Calculated properties

1. ZrAl3-type MgPd3, r²SCAN geometry: DFT-r2SCAN product of bulk resistivity and electron mean free path for current along a, with constant mean free path 11.1 ×10⁻¹⁶ Ω m², c-axis ρ₀λ figure of merit in the constant-mean-free-path approximation 20.3 ×10⁻¹⁶ Ω m², resistivity-mean free path product ρλ in the constant-λ approximation (from the orientationally averaged conductivity) 13.1 ×10⁻¹⁶ Ω m²
2. Al-doped SiGe (F-43m, 7.3×10²⁰ cm⁻³, 3.12% of Ge sites substituted), chemically ordered alloy, periodic neutral impurities, r2SCAN lattice of the undoped host, spin-orbit coupling neglected: HSE06 on r2SCAN geometries (remark: not checked against measurements) Ω_cell × rms hole–dopant matrix element Mkk′ for k and k′ 0.57 Å⁻¹ apart at 0.34 eV from the band edge 62 eV Å³
3. aqueous equilibrium [Ce(H2O)9]⁴⁺ + H2PO4⁻ ⇌ [Ce(H2PO4)(H2O)8]³⁺ + H2O, ligand, in any protonation state: phosphate: PBE0-D3(BJ)/SMD//B3LYP-D4 with no outer waters (remark: the same calculation in ωB97M-V/SMD missed its lab check; the method's mean absolute error on like measurements is 8.8 log units) log10 of the association constant at 25 °C 12.6
4. Mo at the (11-22)[1-100] symmetric tilt grain boundary in hcp Ru, substituting on the most compressed Ru site, one solute atom per 0.95 nm²: DFT-r2SCAN (remark: this method missed its lab check) segregation energy ΔE_seg from a bulk Ru substitutional site (negative if bound) -0.04 eV
5. the gas-phase reaction WO2Cl2 + H2 → WO2HCl + HCl: ωB97M(2)//PBE0-D3(BJ) (remark: not checked against measurements) reaction enthalpy at 298 K 116.4 kJ mol⁻¹
6. slab model of the cubic ZrO2 (111) surface (Fm-3m, free-standing, 8 cation layers), clean slab with symmetry constraints: one-shot HSE06 on r2SCAN+rVV10 orbitals and geometries (remark: not checked against measurements; keeps its phase only while its symmetry is held; the k-mesh can miss a band edge) depth of the bulk conduction band minimum below the mean vacuum level of the two faces 2.80 eV
7. Co (0001), bare, reaction aniline → NHPh* + H* (by N-H scission), 0.84 nm² of surface per supercell: rev-vdW-DF2//r2SCAN+rVV10 (remark: r2SCAN+rVV10 missed its lab check on barriers) barrier height measured from the adsorbed state 0.83 eV, ETS relative to the separated reactants -0.98 eV
8. α-quartz silica [P3221], oxygen self-interstitial, spin-polarized, total moment 0 μB at charge state 0 and 1 μB at charge state -1: DFT-r2SCAN (remark: a lower electronic state was found; such values missed their lab check) E(q = 0, Req of q = -1) − E(q = 0, Req of q = 0) 2.85 eV, SHR in charge state 0, from the geometry of charge state -1 79, effective phonon energy at charge 0, 0/-1 configuration coordinate 33 meV, effective phonon energy at charge -1, 0/-1 configuration coordinate 50 meV